Relaxed structures from a DFT study of these cases:
- a layer of atomic N on the stepped Rh(211) surface; 9.9 N atoms/nm²
- subsurface interstitial N under the stepped Rh(211) surface
- inward diffusion of N at the stepped Rh(211) surface
- outward diffusion of N at the stepped Rh(211) surface
- the transition state for diffusion of N into the stepped Rh(211) surface

They can include metastable forms, forms that only their symmetry keeps from distorting, and reference structures, such as a clean host or a free molecule. Many lattices were held, and may come from another functional. Learned potentials proposed many of the starting structures, and made any amorphous part.

A slab (7 N and 56 Rh atoms), relaxed in rev-vdW-DF2 with the first 16 atoms held:
63
Lattice="8.5123 0 0 -1.7025 8.3403 0 0 0 23.6" pbc="T T F"
Rh 4.256 1.738 5.5
Rh 5.959 3.823 5.5
Rh -0.851 5.908 5.5
Rh 0.851 7.993 5.5
Rh 6.81 1.39 6.277
Rh 0 3.475 6.277
Rh 1.702 5.56 6.277
Rh 3.405 7.645 6.277
Rh 0.851 1.042 7.054
Rh 2.554 3.128 7.054
Rh 4.256 5.213 7.054
Rh 5.959 7.298 7.054
Rh 3.405 0.695 7.831
Rh 5.107 2.78 7.831
Rh 6.81 4.865 7.831
Rh 0 6.95 7.831
Rh 5.979 0.333 8.587
Rh 7.677 2.421 8.582
Rh 0.869 4.503 8.589
Rh 2.561 6.592 8.593
Rh 3.418 4.167 9.339
Rh 1.723 2.082 9.367
Rh 5.117 6.24 9.363
Rh -1.691 8.33 9.378
Rh 4.267 1.727 10.122
Rh 5.952 3.82 10.145
Rh -0.845 5.905 10.138
Rh 0.856 7.988 10.141
Rh 6.819 1.394 10.901
Rh 0.006 3.469 10.887
Rh 1.704 5.558 10.912
Rh 3.403 7.643 10.9
Rh 0.867 1.035 11.659
Rh 2.587 3.139 11.659
Rh 4.265 5.21 11.699
Rh 5.945 7.307 11.668
Rh 3.423 0.695 12.456
Rh 5.121 2.774 12.462
Rh 6.757 4.836 12.533
Rh -0.008 6.999 12.554
Rh 5.953 0.359 13.199
Rh 7.656 2.409 13.217
Rh 2.562 6.608 13.244
Rh 0.863 4.474 13.289
N -0.583 5.654 13.827
Rh 1.74 2.072 13.942
Rh 5.105 6.283 14.032
Rh 0.015 0.049 14.134
Rh 3.367 4.216 14.07
Rh 4.278 1.693 14.821
Rh 6.03 3.781 15.05
Rh 0.806 8.12 15.181
N 1.091 1.122 15.469
N 4.231 3.41 15.564
Rh 7.261 6.116 15.597
N 5.57 7.479 15.644
Rh 3.521 7.569 15.601
Rh 6.81 1.21 15.677
Rh 1.605 5.549 15.658
Rh 0.248 3.115 15.87
N -0.001 4.919 16.409
N 6.923 2.855 16.496
N 1.913 7.267 16.478

A slab (7 N and 56 Rh atoms), relaxed in rev-vdW-DF2 with the first 16 atoms held:
63
Lattice="8.5123 0 0 -1.7025 8.3403 0 0 0 23.6" pbc="T T F"
Rh 4.256 1.738 5.5
Rh 5.959 3.823 5.5
Rh -0.851 5.908 5.5
Rh 0.851 7.993 5.5
Rh 6.81 1.39 6.277
Rh 0 3.475 6.277
Rh 1.702 5.56 6.277
Rh 3.405 7.645 6.277
Rh 0.851 1.042 7.054
Rh 2.554 3.128 7.054
Rh 4.256 5.213 7.054
Rh 5.959 7.298 7.054
Rh 3.405 0.695 7.831
Rh 5.107 2.78 7.831
Rh 6.81 4.865 7.831
Rh 0 6.95 7.831
Rh 5.973 0.337 8.596
Rh 7.675 2.424 8.592
Rh 0.856 4.493 8.554
Rh 2.58 6.605 8.554
Rh 3.428 4.152 9.31
Rh 1.707 2.09 9.375
Rh 5.105 6.248 9.375
Rh -1.695 8.334 9.385
Rh 4.244 1.742 10.14
Rh 5.949 3.826 10.154
Rh -0.86 5.908 10.155
Rh 0.843 8 10.156
Rh 1.745 5.519 10.74
Rh 6.804 1.395 10.908
Rh -0.002 3.483 10.925
Rh 3.4 7.651 10.923
Rh 0.85 1.058 11.679
Rh 2.561 3.148 11.701
Rh 4.246 5.197 11.703
Rh 5.941 7.296 11.68
Rh 3.433 0.731 12.471
Rh 5.101 2.786 12.488
Rh 6.78 4.828 12.484
N 1.274 5.873 12.518
Rh -0.157 7.074 12.654
Rh 5.994 0.384 13.233
Rh 7.645 2.403 13.217
Rh 2.661 6.72 13.477
Rh 0.699 4.422 13.568
Rh 1.725 2.024 13.995
Rh 5.201 6.236 14.005
Rh 3.348 4.209 14.122
Rh 8.501 0.039 14.35
Rh 4.303 1.648 14.851
Rh 6.054 3.834 14.954
Rh 0.844 8.178 15.291
Rh -0.981 5.937 15.35
N 4.285 3.392 15.535
N 1.11 1.155 15.599
N 5.917 7.072 15.597
Rh 6.8 1.43 15.673
Rh 1.721 5.664 15.807
Rh 3.859 7.557 15.778
Rh 0.359 3.138 15.996
N 6.991 3.046 16.492
N 0.139 4.987 16.524
N 2.138 7.422 16.455

A slab (7 N and 56 Rh atoms), relaxed in rev-vdW-DF2 with the first 16 atoms held:
63
Lattice="8.5123 0 0 -1.7025 8.3403 0 0 0 23.6" pbc="T T F"
Rh 4.256 1.738 5.5
Rh 5.959 3.823 5.5
Rh -0.851 5.908 5.5
Rh 0.851 7.993 5.5
Rh 6.81 1.39 6.277
Rh 0 3.475 6.277
Rh 1.702 5.56 6.277
Rh 3.405 7.645 6.277
Rh 0.851 1.042 7.054
Rh 2.554 3.128 7.054
Rh 4.256 5.213 7.054
Rh 5.959 7.298 7.054
Rh 3.405 0.695 7.831
Rh 5.107 2.78 7.831
Rh 6.81 4.865 7.831
Rh 0 6.95 7.831
Rh 5.979 0.334 8.587
Rh 7.678 2.414 8.579
Rh 0.862 4.501 8.582
Rh 2.568 6.595 8.585
Rh 3.42 4.167 9.333
Rh 1.713 2.08 9.361
Rh 5.116 6.246 9.36
Rh -1.691 8.329 9.382
Rh 4.254 1.74 10.126
Rh 5.955 3.823 10.14
Rh -0.848 5.898 10.14
Rh 0.859 7.991 10.141
Rh 6.81 1.39 10.899
Rh -0.007 3.474 10.889
Rh 1.717 5.545 10.871
Rh 3.405 7.647 10.899
Rh 0.857 1.04 11.675
Rh 2.578 3.134 11.66
Rh 4.268 5.198 11.683
Rh 5.962 7.289 11.685
Rh 3.42 0.728 12.465
Rh 5.12 2.774 12.47
Rh 6.786 4.84 12.51
Rh -0.054 6.99 12.479
Rh 5.965 0.362 13.206
Rh 7.645 2.42 13.203
Rh 0.834 4.409 13.227
Rh 2.621 6.619 13.233
N 0.888 6.175 13.931
Rh 1.732 2.062 13.978
Rh 5.161 6.254 14.002
Rh 3.376 4.193 14.089
Rh -1.644 8.333 14.185
Rh 4.285 1.651 14.856
Rh 6.024 3.789 14.963
N 0.923 1.29 15.525
Rh 2.403 0.037 15.595
N 4.232 3.376 15.554
N 5.573 7.375 15.611
Rh 3.501 7.503 15.64
Rh 6.81 1.184 15.694
Rh 1.243 5.805 15.798
Rh 7.094 6.066 15.783
Rh 0.115 3.23 15.852
N 6.8 2.844 16.465
N -0.194 4.944 16.692
N 1.955 7.403 16.657
